Calculated properties

At the DFT (r2SCAN) level, Pd$_8$Ge$_2$P (C2/m, monoclinic) shows a shear modulus of 35.3 GPa, a Young's modulus of 98.9 GPa, a Poisson's ratio (μ) of 0.40, a volumetric mass density of 10.4 g/cm3, a bulk modulus of 164 GPa and a universal anisotropy index A^U of 1.7.
According to DFT (r2SCAN), RuRa$_3$NaO$_6$ (R-3c, rhombohedral) has a conduction-band effective mass parallel to the ab plane of 19 m₀ and a conduction-band effective mass along c of 20 m₀.
At the r2SCAN+rVV10 level, NbK$_2$I$_8$ (C2/m, monoclinic) shows a K 3p electron count per atom (filled states) of 6.0, a barycentre of the filled part of the K 3p band referenced to the Fermi energy of -14.01 eV, a Nb 4d electron count per atom (filled states) of 3.9, an I 5p electron count per atom (filled states) of 5.3 and a barycentre of the filled part of the I 5p band referenced to the Fermi energy of -2.42 eV.
At the hybrid DFT (HSE06) level, Cr$_2$BaS$_3$ (Cmcm, orthorhombic) shows a theoretical E$_g$ (direct) of 0.84 eV.
According to DFT (r2SCAN), Ga$_2$Hf$_2$Mg (P4/mbm, tetragonal) has an atomic volume of 18.7 Å³/atom.
According to DFT (r2SCAN), Ga$_3$Ti$_2$Hf$_4$C$_3$ (C2/c, monoclinic) has an atomic volume of 15.3 Å³/atom.
At the DFT (r2SCAN) level, CoMoTa$_2$ (Fm-3m, cubic) shows a density of states at the Fermi level with spin-orbit coupling of 0.58 per eV per atom.
According to DFT (r2SCAN), Ba6RhAu2O (P21/c) has a mean atoms-in-molecules (AIM) basin volume for Ba of 32.5 Å^3, a mean atoms-in-molecules (AIM) basin volume for Rh of 37.5 Å^3, a mean atoms-in-molecules (AIM) basin volume for Au of 46.8 Å^3 and a mean atoms-in-molecules (AIM) basin volume for O of 18.3 Å^3.